Relaxed structures from a DFT study of these cases:
- an O vacancy with added N near the interface of monoclinic HfO2(001) on amorphous SiO2
- an O vacancy near the interface of monoclinic HfO2(001) on amorphous SiO2

They can include metastable forms and reference structures, such as a clean host or a free molecule. Learned potentials proposed many of the starting structures, and made any amorphous part.

A periodic cell (Hf50NO177Si39, charge -3), relaxed in r2SCAN:
267
Lattice="11.4649 0 0 0.1224 11.5557 0 0 0 26.6217" pbc="T T T"
O 10.539 1.794 0.11
O 0.497 4.134 0.1
O 2.858 8.653 0.086
O 7.913 8.819 0.095
O 3.458 11.315 0.091
O 1.176 6.739 0.188
O 6.081 4.201 0.293
O 2.706 2.275 0.44
O 9.575 5.305 0.541
O 0.555 9.309 0.511
O 7.408 0.259 0.566
Hf 5.658 11.412 0.717
O 5.395 7.021 0.806
Hf 3.471 6.781 0.999
Hf 9.97 9.017 0.986
Hf 7.696 4.482 1.243
Hf 9.126 0.771 1.368
Hf 0.786 2.235 1.413
Hf 4.688 3.183 1.39
Hf 0.088 5.586 1.591
Hf 2.4 10.104 1.566
O 1.16 0.276 1.738
O 8.181 2.662 1.748
O 3.583 4.883 1.745
Hf 6.803 7.97 1.689
O 5.88 9.73 1.897
O 10.615 7.375 1.998
O 5.439 1.447 2.35
O 10.103 10.656 2.375
O 7.72 6.151 2.478
O 0.905 3.93 2.579
O 3.32 8.373 2.558
O 10.482 1.751 2.655
O 8.592 8.652 2.724
O 6.249 4.018 2.826
O 1.724 6.343 2.775
O 3.878 10.978 2.756
O 8.072 0.517 3.244
O 3.485 2.839 3.219
O 10.31 5.132 3.245
O 1.267 9.76 3.275
O 5.891 7.582 3.515
Hf 0.24 0.158 3.598
Hf 7.158 2.281 3.664
Hf 2.598 4.641 3.7
Hf 9.498 6.956 3.715
Hf 4.852 9.361 3.747
Hf 3.971 1.052 4.045
Hf 10.929 3.26 4.096
Hf 1.771 7.98 4.109
Hf 8.694 10.307 4.079
Hf 6.319 5.679 4.185
O 2.025 0.661 4.523
O 8.849 3.018 4.49
O 4.323 5.397 4.479
O 6.673 10.012 4.466
O 11.232 7.573 4.551
O 5.877 1.317 5.035
O 10.553 10.581 5.043
O 1.38 3.614 5.133
O 8.223 5.932 5.128
O 3.653 8.251 5.152
O 11.175 1.486 5.349
O 4.401 10.716 5.341
O 6.606 3.794 5.393
O 2.057 6.081 5.404
O 8.958 8.386 5.382
O 3.628 2.052 5.928
O 10.533 4.357 5.942
O 1.371 8.975 5.929
O 8.29 11.329 5.907
O 5.958 6.602 6.066
Hf 1.627 1.725 6.282
Hf 8.521 4.044 6.306
Hf 10.861 8.63 6.326
Hf 6.303 10.959 6.284
Hf 3.925 6.36 6.372
Hf 9.929 0.405 6.68
Hf 5.345 2.741 6.731
Hf 3.122 9.658 6.73
Hf 0.784 5.042 6.763
Hf 7.706 7.351 6.798
O 9 2.235 7.126
O 4.383 4.533 7.14
O 6.755 9.141 7.12
O 2.169 11.444 7.087
O 11.328 6.848 7.218
O 10.907 10.278 7.647
O 6.246 1.036 7.669
O 1.674 3.348 7.735
O 8.602 5.649 7.768
O 4.013 7.965 7.76
O 4.79 10.526 7.887
O 0.119 1.288 7.956
O 7.046 3.626 7.993
O 2.466 5.917 8.038
O 9.382 8.192 8.034
O 8.843 0.078 8.505
O 2.018 9.294 8.506
O 4.318 2.426 8.565
O 11.165 4.698 8.623
O 6.69 7.029 8.698
Hf 7.934 1.874 8.884
Hf 1.109 11.108 8.876
Hf 3.349 4.184 8.963
Hf 10.256 6.512 9.047
Hf 5.666 8.836 8.966
Hf 4.744 0.517 9.314
Hf 9.396 9.839 9.342
Hf 0.184 2.886 9.361
Hf 7.123 5.207 9.413
Hf 2.52 7.555 9.437
O 2.713 0.266 9.682
O 7.457 9.475 9.732
O 9.658 2.437 9.877
O 5.12 4.877 9.862
O 0.549 7.097 9.918
O 11.279 10.105 10.217
O 6.641 0.862 10.257
O 2.034 3.159 10.319
O 8.982 5.387 10.411
O 4.43 7.652 10.369
O 7.357 3.305 10.537
N 5.161 10.229 10.5
O 0.465 0.983 10.554
O 2.833 5.57 10.64
O 9.716 7.904 10.741
O 4.337 1.625 11.093
O 2.127 8.855 11.096
O 8.978 10.968 11.12
O 11.269 3.876 11.266
Hf 2.335 1.206 11.518
O 6.734 6.12 11.531
Hf 9.23 3.635 11.576
Hf 4.726 5.934 11.604
Hf 7.034 10.442 11.573
Hf 0.145 8.269 11.686
Hf 6.149 2.201 11.773
Hf 10.749 11.526 11.818
Hf 3.884 9.511 11.887
Hf 1.577 4.581 12.02
Hf 8.435 7.038 12.342
O 7.568 8.76 12.396
O 3.043 11.177 12.417
O 5.026 3.847 12.504
O 1.479 6.899 12.57
O 11.026 9.841 12.729
O 9.644 1.642 12.808
O 7.198 0.665 12.888
O 2.546 2.882 12.858
O 4.045 7.713 12.993
O 7.618 3.077 13.053
O 9.382 4.924 13.102
O 0.679 0.678 13.163
O 10.502 7.08 13.19
O 5.478 10.461 13.152
O 3.298 5.397 13.274
Si 4.01 3.084 13.533
O 4.784 1.583 13.641
Si 8.247 1.7 13.632
Si 2.746 6.899 13.566
O 0.512 4.794 13.673
Si 10.616 5.589 13.927
Si 5.031 0.031 14.252
O 1.603 9.838 14.281
O 8.078 6.901 14.359
Si 0.822 11.297 14.458
O 3.883 3.513 15.05
O 2.322 7.414 15.061
O 3.933 11.032 15.128
O 10.784 11.03 15.076
O 8.199 1.68 15.269
O 6.13 0.238 15.42
O 10.425 5.387 15.543
Si 1.604 8.792 15.524
O 8.941 9.116 15.547
O 1.507 0.417 15.727
Si 8.22 7.656 15.744
O 11.513 8.623 15.93
Si 10.343 9.762 15.986
Si 6.892 1.39 16.225
Si 2.878 11.116 16.319
O 6 2.747 16.444
O 6.763 7.849 16.412
Si 4.601 3.584 16.47
O 2.409 9.593 16.704
O 4.769 5.164 16.768
O 9.025 6.908 16.98
Si 10.252 5.864 17.065
O 3.527 2.974 17.507
O 10.224 10.293 17.499
O 3.379 0.311 17.603
O 0.141 6.587 17.588
O 4.562 7.72 17.649
O 7.218 0.796 17.702
Si 6.079 8.322 17.774
Si 4.192 6.156 17.913
O 6.32 9.91 17.865
O 2.612 5.993 18.115
O 10.008 4.698 18.219
Si 3.065 1.704 18.372
O 1.487 1.753 18.693
Si 7.031 11.096 18.705
Si 1.199 6.376 18.778
Si 10.062 10.581 19.06
O 4.963 5.668 19.247
O 6.635 7.707 19.186
O 10.741 0.378 19.422
O 8.464 10.695 19.373
O 1.347 7.724 19.637
O 3.965 1.758 19.697
Si 10.694 4.395 19.689
O 0.647 5.185 19.726
Si 0.372 1.483 19.842
O 10.749 9.386 19.917
O 5.939 11.406 19.855
O 10.989 2.841 19.988
Si 6.121 6.442 20.058
O 7.368 5.467 20.316
O 1.814 10.148 20.434
Si 0.734 8.929 20.5
Si 4.816 0.81 20.683
O 9.774 4.88 20.931
O 1.178 1.017 21.188
O 3.674 0.003 21.54
O 5.838 1.737 21.502
O 5.433 6.836 21.477
Si 8.305 5.037 21.566
Si 2.19 11.251 21.582
O 5.193 4.212 21.96
O 0.557 8.488 22.046
O 7.722 3.618 22.152
Si 6.216 3.025 22.388
Si 4.997 5.71 22.57
O 8.268 6.224 22.683
O 1.711 10.611 23.001
O 3.51 5.854 23.105
Si 0.724 9.35 23.416
O 5.987 5.822 23.837
O 6.02 2.495 23.902
O 10.739 9.839 23.894
Si 7.363 6.624 24.001
O 7.067 8.182 24.241
O 10.097 0.723 24.339
O 1.649 4.787 24.385
O 11.359 2.927 24.457
O 8.248 10.405 24.475
O 3.522 1.399 24.576
Si 3.179 5.208 24.581
O 1.31 8.427 24.593
O 10.619 5.41 24.756
Si 9.773 10.782 24.786
Si 4.758 2.43 24.911
O 4.075 3.884 24.865
Si 0.313 4.343 25.12
Si 11.149 1.546 25.241
O 8.103 6.03 25.304
Si 7.237 9.425 25.307
O 1.132 0.814 25.502
O 3.481 6.237 25.72
O 5.898 10.192 25.711
Si 9.651 6.194 25.785
Si 2.698 1.038 25.951
O 10.127 7.7 25.979
Si 1.359 8.227 26.203
O 5.196 1.857 26.37
O 9.948 10.739 26.391

A periodic cell (Hf50NO177Si39, charge -2, net moment 1 μB), relaxed in r2SCAN:
267
Lattice="11.4649 0 0 0.1224 11.5557 0 0 0 26.6217" pbc="T T T"
O 10.528 1.805 0.114
O 0.518 4.125 0.089
O 2.866 8.647 0.083
O 7.922 8.822 0.101
O 3.463 11.309 0.088
O 1.177 6.734 0.195
O 6.113 4.186 0.294
O 2.742 2.275 0.444
O 9.601 5.3 0.538
O 0.566 9.305 0.509
O 7.438 0.254 0.606
Hf 5.675 11.411 0.708
O 5.413 7.014 0.793
Hf 3.493 6.777 0.982
Hf 9.978 9.016 0.981
Hf 7.722 4.488 1.246
Hf 0.809 2.239 1.318
Hf 9.138 0.788 1.394
Hf 4.707 3.187 1.384
Hf 0.103 5.584 1.593
Hf 2.402 10.099 1.555
O 3.585 4.88 1.738
Hf 6.807 7.976 1.687
O 1.166 0.276 1.754
O 8.245 2.679 1.78
O 5.865 9.728 1.89
O 10.616 7.365 2
O 5.455 1.448 2.355
O 10.114 10.671 2.384
O 7.729 6.158 2.473
O 0.888 3.863 2.578
O 3.302 8.364 2.56
O 10.629 1.744 2.708
O 8.598 8.663 2.722
O 6.263 4.019 2.823
O 1.705 6.31 2.79
O 3.866 10.974 2.76
O 3.5 2.841 3.212
O 10.306 5.128 3.244
O 8.109 0.545 3.271
O 1.249 9.741 3.271
O 5.89 7.584 3.511
Hf 0.23 0.069 3.621
Hf 7.147 2.292 3.681
Hf 2.602 4.628 3.699
Hf 9.487 6.971 3.719
Hf 4.842 9.358 3.746
Hf 3.973 1.053 4.035
Hf 10.878 3.325 4.137
Hf 1.77 7.953 4.121
Hf 8.68 10.309 4.089
Hf 6.314 5.684 4.186
O 1.979 0.725 4.457
O 8.847 3.042 4.495
O 4.317 5.393 4.471
O 6.662 10.026 4.454
O 11.227 7.559 4.556
O 5.87 1.316 5.033
O 10.558 10.572 5.034
O 1.336 3.623 5.113
O 8.218 5.935 5.126
O 3.65 8.248 5.152
O 11.171 1.484 5.329
O 4.381 10.723 5.331
O 6.599 3.787 5.39
O 2.057 6.076 5.407
O 8.954 8.391 5.377
O 3.608 2.05 5.909
O 1.364 8.969 5.92
O 8.289 11.309 5.917
O 10.51 4.374 5.951
O 5.953 6.594 6.063
Hf 1.61 1.729 6.289
Hf 8.49 4.056 6.336
Hf 10.855 8.62 6.337
Hf 6.288 10.958 6.289
Hf 3.923 6.356 6.381
Hf 9.917 0.415 6.692
Hf 5.326 2.736 6.736
Hf 3.114 9.652 6.735
Hf 0.781 5.052 6.782
Hf 7.696 7.354 6.807
O 8.985 2.239 7.119
O 4.373 4.529 7.135
O 6.737 9.137 7.107
O 2.144 11.44 7.052
O 11.328 6.851 7.227
O 10.892 10.278 7.636
O 6.235 1.033 7.664
O 1.663 3.345 7.72
O 8.592 5.649 7.771
O 4.003 7.959 7.76
O 0.107 1.289 7.947
O 4.776 10.524 7.879
O 7.031 3.626 7.994
O 2.456 5.91 8.039
O 9.374 8.19 8.029
O 8.842 0.086 8.507
O 2.009 9.296 8.5
O 4.303 2.423 8.554
O 11.16 4.701 8.623
O 6.685 7.031 8.695
Hf 7.922 1.876 8.895
Hf 1.098 11.108 8.875
Hf 3.343 4.184 8.973
Hf 5.655 8.835 8.971
Hf 10.245 6.514 9.063
Hf 4.732 0.514 9.319
Hf 9.388 9.839 9.348
Hf 0.171 2.887 9.368
Hf 7.111 5.211 9.431
Hf 2.512 7.555 9.449
O 2.699 0.274 9.663
O 7.445 9.483 9.719
O 9.647 2.442 9.869
O 5.109 4.875 9.86
O 0.541 7.091 9.921
O 11.275 10.11 10.209
O 6.631 0.866 10.254
O 2.026 3.164 10.31
O 8.979 5.388 10.412
O 4.427 7.653 10.366
O 0.454 0.986 10.548
O 7.349 3.305 10.539
N 5.149 10.23 10.496
O 2.828 5.574 10.642
O 9.708 7.91 10.733
O 4.325 1.627 11.083
O 2.122 8.848 11.093
O 8.971 10.965 11.117
O 11.261 3.869 11.266
Hf 2.323 1.209 11.517
O 6.727 6.113 11.523
Hf 9.221 3.63 11.586
Hf 4.715 5.931 11.616
Hf 7.025 10.444 11.575
Hf 0.138 8.264 11.693
Hf 6.137 2.2 11.779
Hf 10.743 11.526 11.821
Hf 3.881 9.507 11.891
Hf 1.567 4.583 12.027
Hf 8.425 7.037 12.35
O 7.549 8.755 12.382
O 3.03 11.173 12.395
O 5.016 3.85 12.501
O 1.473 6.895 12.575
O 11.014 9.836 12.721
O 9.634 1.645 12.799
O 7.193 0.663 12.884
O 2.54 2.883 12.854
O 4.042 7.7 12.985
O 7.608 3.074 13.054
O 9.37 4.923 13.103
O 5.468 10.467 13.146
O 0.676 0.678 13.157
O 10.493 7.075 13.179
O 3.288 5.392 13.279
Si 4.002 3.088 13.537
O 4.78 1.586 13.629
Si 8.24 1.698 13.634
Si 2.741 6.896 13.573
O 0.498 4.79 13.67
Si 10.604 5.587 13.931
Si 5.028 0.037 14.252
O 1.599 9.845 14.276
O 8.077 6.908 14.357
Si 0.82 11.305 14.461
O 3.878 3.508 15.055
O 2.322 7.423 15.062
O 3.922 11.044 15.117
O 10.78 11.034 15.067
O 8.199 1.675 15.268
O 6.127 0.242 15.417
O 10.419 5.392 15.543
Si 1.602 8.801 15.524
O 8.94 9.121 15.541
O 1.503 0.426 15.728
Si 8.22 7.662 15.747
O 11.511 8.63 15.924
Si 10.341 9.768 15.984
Si 6.891 1.391 16.228
Si 2.877 11.127 16.32
O 6.002 2.751 16.438
O 6.761 7.851 16.408
Si 4.603 3.588 16.474
O 2.408 9.603 16.701
O 4.773 5.169 16.762
O 9.027 6.914 16.98
Si 10.253 5.869 17.068
O 3.535 2.981 17.517
O 10.225 10.301 17.495
O 3.386 0.32 17.598
O 0.146 6.589 17.584
O 7.215 0.798 17.703
O 4.565 7.723 17.652
Si 6.081 8.324 17.773
Si 4.197 6.158 17.912
O 6.324 9.911 17.862
O 2.618 5.994 18.112
O 10.011 4.702 18.221
Si 3.072 1.708 18.377
O 1.495 1.753 18.7
Si 7.034 11.095 18.706
Si 1.204 6.377 18.774
Si 10.065 10.584 19.058
O 4.971 5.669 19.245
O 6.644 7.707 19.182
O 10.747 0.378 19.424
O 8.469 10.697 19.372
O 1.351 7.724 19.636
O 3.973 1.755 19.702
Si 10.703 4.395 19.687
O 0.656 5.183 19.721
Si 0.377 1.483 19.845
O 10.754 9.387 19.913
O 5.942 11.399 19.859
O 10.994 2.842 19.991
Si 6.132 6.442 20.052
O 7.377 5.466 20.317
O 1.819 10.145 20.44
Si 0.736 8.928 20.495
Si 4.821 0.803 20.685
O 9.788 4.885 20.933
O 1.179 1.016 21.195
O 3.678 0.003 21.548
O 5.846 1.726 21.51
O 5.449 6.832 21.478
Si 8.318 5.034 21.561
Si 2.194 11.251 21.584
O 5.209 4.204 21.964
O 0.557 8.488 22.044
O 7.739 3.612 22.148
Si 6.235 3.018 22.381
Si 5.014 5.704 22.564
O 8.28 6.214 22.689
O 1.716 10.611 23.01
O 3.525 5.84 23.103
Si 0.735 9.344 23.412
O 5.993 5.82 23.843
O 6.044 2.495 23.903
O 10.756 9.829 23.917
Si 7.373 6.615 24
O 7.079 8.174 24.249
O 10.106 0.715 24.341
O 1.672 4.754 24.377
O 11.329 2.94 24.451
O 8.263 10.402 24.483
O 3.54 1.399 24.572
Si 3.197 5.194 24.572
O 1.32 8.414 24.59
O 10.649 5.435 24.758
Si 9.788 10.774 24.794
Si 4.785 2.426 24.906
O 4.097 3.879 24.892
Si 0.324 4.348 25.105
Si 11.136 1.56 25.234
O 8.116 6.027 25.311
Si 7.252 9.418 25.303
O 1.135 0.871 25.551
O 3.476 6.231 25.715
O 5.921 10.201 25.714
Si 9.663 6.199 25.784
Si 2.727 1.04 25.945
O 10.133 7.706 25.987
Si 1.366 8.22 26.196
O 5.216 1.844 26.368
O 9.959 10.747 26.404

A periodic cell (Hf50NO177Si39, charge +2, net moment 1 μB), relaxed in r2SCAN:
267
Lattice="11.4649 0 0 0.1224 11.5557 0 0 0 26.6217" pbc="T T T"
O 0.525 4.083 0.029
O 10.476 1.846 0.085
O 2.877 8.648 0.062
O 7.935 8.857 0.109
O 3.432 11.324 0.079
O 1.178 6.734 0.198
O 6.118 4.162 0.291
O 2.767 2.296 0.498
O 9.64 5.295 0.538
O 0.583 9.309 0.489
O 7.439 0.272 0.604
Hf 5.669 11.41 0.644
O 5.477 7.014 0.722
Hf 3.564 6.787 0.89
Hf 9.992 9.021 0.952
Hf 0.767 2.237 1.191
Hf 7.735 4.503 1.211
Hf 9.115 0.792 1.372
Hf 4.693 3.193 1.354
Hf 2.392 10.1 1.517
Hf 0.123 5.585 1.551
O 3.589 4.915 1.737
Hf 6.821 8.005 1.656
O 1.171 0.315 1.766
O 8.291 2.7 1.801
O 5.843 9.74 1.881
O 10.632 7.363 2.004
O 5.456 1.463 2.36
O 10.118 10.7 2.4
O 0.897 3.778 2.524
O 7.741 6.172 2.457
O 3.273 8.358 2.539
O 10.801 1.755 2.731
O 8.607 8.675 2.723
O 6.286 4.038 2.815
O 1.642 6.275 2.828
O 3.832 10.97 2.776
O 3.513 2.854 3.207
O 10.314 5.117 3.229
O 8.119 0.558 3.265
O 1.226 9.737 3.256
O 5.867 7.58 3.475
Hf 0.2 0.005 3.629
Hf 7.131 2.297 3.649
Hf 2.597 4.62 3.658
Hf 9.491 6.968 3.684
Hf 4.82 9.353 3.716
Hf 3.962 1.063 3.998
Hf 10.841 3.357 4.127
Hf 6.318 5.7 4.143
Hf 1.753 7.938 4.085
Hf 8.659 10.313 4.073
O 1.923 0.794 4.402
O 8.84 3.027 4.516
O 4.312 5.381 4.46
O 6.646 10.023 4.464
O 11.214 7.553 4.575
O 5.856 1.317 5.029
O 1.284 3.635 5.09
O 8.211 5.924 5.12
O 3.614 8.256 5.125
O 10.535 10.545 5.057
O 11.128 1.463 5.34
O 4.365 10.726 5.346
O 6.59 3.797 5.387
O 2.037 6.071 5.412
O 8.939 8.383 5.382
O 3.586 2.068 5.887
O 1.337 8.993 5.906
O 8.272 11.323 5.915
O 10.482 4.384 5.964
O 5.944 6.632 6.043
Hf 1.577 1.764 6.249
Hf 8.477 4.04 6.337
Hf 3.905 6.323 6.307
Hf 10.838 8.624 6.319
Hf 6.279 10.976 6.269
Hf 9.9 0.407 6.701
Hf 5.315 2.764 6.674
Hf 3.063 9.678 6.681
Hf 0.747 5.069 6.775
Hf 7.719 7.328 6.755
O 2.134 11.464 7.028
O 4.365 4.548 7.141
O 6.749 9.138 7.126
O 8.979 2.22 7.16
O 11.288 6.873 7.259
O 6.21 1.069 7.653
O 1.641 3.369 7.707
O 3.933 7.932 7.691
O 10.888 10.272 7.676
O 8.574 5.659 7.779
O 4.767 10.524 7.946
O 0.101 1.291 7.96
O 7.026 3.62 8.009
O 2.418 5.92 8.055
O 9.305 8.222 8.082
O 8.765 0.008 8.531
O 4.263 2.453 8.506
O 2.025 9.304 8.517
O 11.137 4.71 8.637
O 6.663 7.027 8.681
Hf 5.503 8.664 8.716
Hf 7.926 1.854 8.915
Hf 1.146 11.145 8.862
Hf 3.304 4.234 8.968
Hf 10.206 6.514 9.076
Hf 4.73 0.692 9.233
Hf 0.176 2.898 9.368
Hf 7.108 5.182 9.435
Hf 9.539 9.841 9.372
Hf 2.424 7.542 9.458
O 2.782 0.219 9.663
O 9.655 2.384 9.904
O 5.1 4.887 9.871
O 0.503 7.105 9.962
O 6.92 9.601 10.016
O 11.322 10.146 10.19
O 6.599 0.828 10.286
O 2.044 3.161 10.296
O 8.96 5.38 10.428
O 4.393 7.776 10.362
O 7.345 3.288 10.548
N 5.691 10.01 10.5
O 0.522 0.983 10.555
O 2.838 5.601 10.654
O 9.678 7.956 10.735
O 4.356 1.65 11.041
O 9.018 10.921 11.119
O 2.138 8.801 11.166
O 11.271 3.864 11.259
Hf 2.376 1.181 11.536
Hf 9.241 3.616 11.592
O 6.708 6.145 11.552
Hf 4.725 5.846 11.661
Hf 6.169 2.173 11.826
Hf 0.123 8.214 11.774
Hf 10.682 0.017 11.857
Hf 3.923 9.342 11.891
Hf 1.568 4.563 12.05
Hf 7.231 10.467 11.976
O 3.174 11.076 12.239
O 5.04 3.845 12.505
Hf 8.446 6.942 12.459
O 1.482 6.838 12.608
O 7.693 8.745 12.577
O 11.031 9.844 12.684
O 2.573 2.867 12.839
O 9.705 1.667 12.855
O 7.303 0.693 12.997
O 4.014 7.687 13.04
O 0.807 0.601 13.134
O 7.657 3.084 13.056
O 9.399 4.918 13.106
O 10.515 7.043 13.208
O 5.5 10.496 13.19
O 3.313 5.36 13.305
O 4.808 1.582 13.584
Si 4.016 3.092 13.567
Si 2.723 6.844 13.644
Si 8.329 1.768 13.737
O 0.506 4.737 13.682
Si 10.627 5.546 13.99
Si 5.039 0.068 14.316
O 1.638 9.796 14.274
O 8.098 6.833 14.411
Si 0.867 11.258 14.484
O 10.794 11.014 14.999
O 3.888 3.458 15.083
O 2.313 7.383 15.11
O 3.903 11.094 15.113
O 8.244 1.739 15.347
O 6.159 0.304 15.435
O 8.985 9.084 15.486
O 10.434 5.363 15.577
Si 1.633 8.791 15.573
O 1.495 0.388 15.76
Si 8.256 7.644 15.792
O 11.542 8.661 15.965
Si 10.348 9.78 15.985
Si 6.914 1.439 16.3
O 6.797 7.859 16.417
Si 2.898 11.139 16.37
O 6.029 2.797 16.451
Si 4.618 3.612 16.513
O 4.764 5.202 16.718
O 2.471 9.597 16.712
O 9.085 6.919 17.003
Si 10.296 5.856 17.121
O 10.184 10.367 17.459
O 3.426 0.351 17.61
O 3.57 3.004 17.563
O 0.212 6.562 17.575
O 4.604 7.739 17.66
O 7.211 0.824 17.755
Si 6.118 8.339 17.793
O 6.365 9.927 17.849
Si 4.243 6.172 17.92
O 2.671 5.995 18.146
O 10.038 4.707 18.266
Si 3.104 1.729 18.426
O 1.528 1.754 18.726
Si 7.049 11.095 18.744
Si 1.252 6.367 18.797
Si 10.079 10.603 19.049
O 5.07 5.651 19.204
O 6.698 7.72 19.188
O 10.779 0.382 19.416
O 8.49 10.708 19.39
O 1.383 7.727 19.636
O 4.01 1.751 19.741
Si 10.745 4.394 19.732
O 0.698 5.18 19.742
O 10.785 9.381 19.847
Si 0.401 1.483 19.866
O 5.942 11.36 19.885
O 11.021 2.84 20.021
Si 6.199 6.44 20.045
O 7.446 5.478 20.339
Si 0.75 8.933 20.476
O 1.837 10.146 20.457
Si 4.843 0.779 20.721
O 9.847 4.888 20.987
O 1.192 1.012 21.222
O 5.889 1.685 21.54
O 5.482 6.814 21.462
Si 8.367 5.021 21.586
Si 2.208 11.248 21.602
O 3.814 11.554 21.589
O 5.249 4.179 21.954
O 0.529 8.501 22.027
O 7.78 3.597 22.162
Si 6.28 2.998 22.372
Si 5.041 5.682 22.531
O 8.31 6.182 22.743
O 1.712 10.611 23.035
O 3.541 5.8 23.058
Si 0.739 9.331 23.395
O 5.981 5.81 23.848
O 6.066 2.5 23.913
Si 7.37 6.582 24.014
O 10.773 9.8 23.969
O 10.11 0.698 24.315
O 1.683 4.712 24.337
O 7.096 8.147 24.272
O 11.233 2.982 24.389
Si 3.205 5.174 24.518
O 8.267 10.406 24.491
O 3.524 1.422 24.568
O 1.326 8.379 24.569
O 10.67 5.489 24.75
Si 9.796 10.763 24.791
Si 4.796 2.433 24.881
O 4.103 3.881 24.936
Si 0.314 4.361 25.037
Si 11.076 1.613 25.18
Si 7.263 9.407 25.282
O 8.1 6.009 25.362
O 1.11 1.073 25.666
O 3.452 6.233 25.662
O 5.928 10.191 25.708
Si 9.659 6.201 25.778
Si 2.747 1.092 25.953
O 10.12 7.71 26.01
Si 1.377 8.212 26.164
O 5.197 1.825 26.359
O 9.959 10.775 26.419
